First-principles data

With PBEsol+DMFT, we obtain for neutral V_In in cubic TaFe₄In (space group F-43m, no. 216) (supercell size: 24 atoms) a largest long-lived d-shell local moment in the paramagnetic state of 1.325 Bohr magnetons and a largest instantaneous d-shell moment m_inst of 2.155 Bohr magnetons.

Calculations on a neutral O vacancy (next to 1 Al and 1 Fe) in Sr2FeAlO6 (space group P4/mmm) (40-atom cell) with PBEsol+DMFT yield a largest long-lived d-shell local moment in the paramagnetic state of 3.332 Bohr magnetons and a largest instantaneous d-shell moment m_inst of 3.542 Bohr magnetons.

With PBEsol+DMFT, we obtain for Ti_In in CsCl-type PdIn (site fraction 1/16) a largest long-lived d-shell local moment in the paramagnetic state of 0.535 Bohr magnetons and a largest instantaneous d-shell moment m_inst of 1.635 Bohr magnetons.

With PBEsol+DMFT, we obtain for monoclinic Co₃Cu₄Ni (space group Pm, no. 6) a largest long-lived d-shell local moment in the paramagnetic state of 1.233 Bohr magnetons, a largest instantaneous d-shell moment m_inst of 1.703 Bohr magnetons and a quasiparticle mass enhancement of 3.013.

Calculations on monoclinic iron phosphate (space group C2, no. 5) with PBEsol+DMFT yield a largest long-lived d-shell local moment in the paramagnetic state of 4.704 Bohr magnetons and a largest instantaneous d-shell moment m_inst of 4.731 Bohr magnetons.

Calculations on a (100) slab of tetragonal VFePtPd (space group I-4m2, no. 119) (5.6 Å thin film) with PBEsol+DMFT yield a largest long-lived d-shell local moment in the paramagnetic state of 2.776 Bohr magnetons and a largest instantaneous d-shell moment m_inst of 3.070 Bohr magnetons.

With PBEsol+DMFT, we obtain for the (100) surface of La2Ru2Al (space group Immm) (4.0 Å film) a largest long-lived d-shell local moment in the paramagnetic state of 0.128 Bohr magnetons, a largest instantaneous d-shell moment m_inst of 1.467 Bohr magnetons and a quasiparticle mass enhancement of 1.105.

With PBEsol+DMFT, we obtain for tetragonal Sc₂TiZn₃ (space group P4/mmm, no. 123) a largest long-lived d-shell local moment in the paramagnetic state of 0.424 Bohr magnetons, a largest instantaneous d-shell moment m_inst of 1.790 Bohr magnetons and a quasiparticle mass enhancement of 1.173.

With PBEsol+DMFT, we obtain for a neutral Te-on-Fe antisite in RbFe2Te3 (space group Cmcm) (24-atom cell) a largest long-lived d-shell local moment in the paramagnetic state of 2.353 Bohr magnetons and a largest instantaneous d-shell moment m_inst of 2.639 Bohr magnetons.

Calculations on a (001) slab of monoclinic Mn₂VS₄ (space group C2/m, no. 12) (15.6 Å thin film) with PBEsol+DMFT yield a largest long-lived d-shell local moment in the paramagnetic state of 3.239 Bohr magnetons and a largest instantaneous d-shell moment m_inst of 3.471 Bohr magnetons.

Calculations on a (100) slab of orthorhombic Li₂RuSnO₆ (space group Pnn2, no. 34) (7.4 Å thin film) with PBEsol+DMFT yield a largest long-lived d-shell local moment in the paramagnetic state of 2.368 Bohr magnetons and a largest instantaneous d-shell moment m_inst of 2.686 Bohr magnetons.

Calculations on CoAuIn (space group P3m1) with PBEsol+DMFT yield a largest long-lived d-shell local moment in the paramagnetic state of 0.794 Bohr magnetons, a largest instantaneous d-shell moment m_inst of 1.538 Bohr magnetons and a quasiparticle mass enhancement of 2.372.

With PBEsol+DMFT, we obtain for tetragonal gadolinium cuprate (space group I4/mmm, no. 139) a largest long-lived d-shell local moment in the paramagnetic state of 0.219 Bohr magnetons, a largest instantaneous d-shell moment m_inst of 0.787 Bohr magnetons and a quasiparticle mass enhancement of 1.925.

Calculations on orthorhombic Mn₃Ir₃Co₃PbSi₂ (space group Imm2, no. 44) with PBEsol+DMFT yield a largest long-lived d-shell local moment in the paramagnetic state of 3.414 Bohr magnetons and a largest instantaneous d-shell moment m_inst of 3.593 Bohr magnetons.

Calculations on orthorhombic TiW₅AlCu (space group Pmm2, no. 25) with PBEsol+DMFT yield a largest long-lived d-shell local moment in the paramagnetic state of 0.123 Bohr magnetons, a largest instantaneous d-shell moment m_inst of 1.596 Bohr magnetons and a quasiparticle mass enhancement of 1.031.

Calculations on triclinic Pd₄NiPt (space group P1, no. 1) with PBEsol+DMFT yield a largest long-lived d-shell local moment in the paramagnetic state of 0.689 Bohr magnetons, a largest instantaneous d-shell moment m_inst of 1.059 Bohr magnetons and a quasiparticle mass enhancement of 1.493.

Calculations on cubic MnGa₄ (space group Im-3m, no. 229) with PBEsol+DMFT yield a largest long-lived d-shell local moment in the paramagnetic state of 0.706 Bohr magnetons and a largest instantaneous d-shell moment m_inst of 2.018 Bohr magnetons.

Calculations on a (100) slab of tetragonal ZrMn₂P₂ (space group I4/mmm, no. 139) (7.6 Å thin film) with PBEsol+DMFT yield a largest long-lived d-shell local moment in the paramagnetic state of 1.753 Bohr magnetons, a largest instantaneous d-shell moment m_inst of 2.498 Bohr magnetons and a quasiparticle mass enhancement of 2.530.

Calculations on Si substituting for Sn (site 1 of 3) in MgMn6Sn6 (space group P6/mmm) (16.7% Si) with PBEsol+DMFT yield a largest long-lived d-shell local moment in the paramagnetic state of 2.221 Bohr magnetons and a largest instantaneous d-shell moment m_inst of 2.771 Bohr magnetons.

Calculations on Hg_Zn (next to 12 Zn) in cubic VZn₇ (space group Fm-3m, no. 225) (site fraction 1/28) with PBEsol+DMFT yield a largest long-lived d-shell local moment in the paramagnetic state of 2.019 Bohr magnetons and a largest instantaneous d-shell moment m_inst of 2.761 Bohr magnetons.

Calculations on monoclinic CoMn₂S₄ (space group C2/m, no. 12) with PBEsol+DMFT (remark: not the ground state) yield a largest long-lived d-shell local moment in the paramagnetic state of 1.335 Bohr magnetons, a largest instantaneous d-shell moment m_inst of 2.280 Bohr magnetons and a quasiparticle mass enhancement of 2.798.

With PBEsol+DMFT, we obtain for triclinic InCuGa₂O₄ (space group P-1, no. 2) a largest long-lived d-shell local moment in the paramagnetic state of 0.007 Bohr magnetons and a largest instantaneous d-shell moment m_inst of 0.344 Bohr magnetons.

Calculations on Ga substituting for Sn in Na2MnSnSe4 (space group I-4) (1 in 4) with PBEsol+DMFT yield a largest long-lived d-shell local moment in the paramagnetic state of 4.664 Bohr magnetons and a largest instantaneous d-shell moment m_inst of 4.701 Bohr magnetons.

Calculations on Ge_Al in cubic WCrFeAl (space group F-43m, no. 216) (site fraction 1/8) with PBEsol+DMFT yield a largest long-lived d-shell local moment in the paramagnetic state of 0.623 Bohr magnetons and a largest instantaneous d-shell moment m_inst of 1.950 Bohr magnetons.

With PBEsol+DMFT, we obtain for Fe6AlGe (space group P4/mmm) a largest long-lived d-shell local moment in the paramagnetic state of 1.716 Bohr magnetons and a largest instantaneous d-shell moment m_inst of 2.286 Bohr magnetons.

Calculations on a (101) slab of tetragonal FeSn₄ (space group P4/mcc, no. 124) (4.2 Å thin film) with PBEsol+DMFT yield a largest long-lived d-shell local moment in the paramagnetic state of 1.310 Bohr magnetons, a largest instantaneous d-shell moment m_inst of 2.062 Bohr magnetons and a quasiparticle mass enhancement of 2.462.

Calculations on Ir_Ni in tetragonal ZrNi₂Si₂ (space group I4/mmm, no. 139) (site fraction 1/10) with PBEsol+DMFT yield a largest long-lived d-shell local moment in the paramagnetic state of 0.071 Bohr magnetons and a largest instantaneous d-shell moment m_inst of 0.979 Bohr magnetons.

With PBEsol+DMFT, we obtain for neutral V_O (4-fold site) in rhombohedral BaNiSe₂O₈ (space group R-3, no. 148) (supercell size: 36 atoms) a largest long-lived d-shell local moment in the paramagnetic state of 1.886 Bohr magnetons and a largest instantaneous d-shell moment m_inst of 1.918 Bohr magnetons.

With PBEsol+DMFT, we obtain for Y2Ni4AlSi3 (space group P-4m2) a largest long-lived d-shell local moment in the paramagnetic state of 0.087 Bohr magnetons and a largest instantaneous d-shell moment m_inst of 1.001 Bohr magnetons.

With PBEsol+DMFT, we obtain for Ga_Al in tetragonal SrRhAl₄Si₂ (space group P4/mmm, no. 123) (site fraction 1/16) a largest long-lived d-shell local moment in the paramagnetic state of 0.031 Bohr magnetons and a largest instantaneous d-shell moment m_inst of 1.078 Bohr magnetons.

With PBEsol+DMFT, we obtain for tetragonal ScHfRhZn (space group P4mm, no. 99) a largest long-lived d-shell local moment in the paramagnetic state of 0.059 Bohr magnetons, a largest instantaneous d-shell moment m_inst of 1.217 Bohr magnetons and a quasiparticle mass enhancement of 1.033.

Calculations on Fe4ZnGaC2 (space group P-6m2) with PBEsol+DMFT yield a largest long-lived d-shell local moment in the paramagnetic state of 0.944 Bohr magnetons and a largest instantaneous d-shell moment m_inst of 1.895 Bohr magnetons.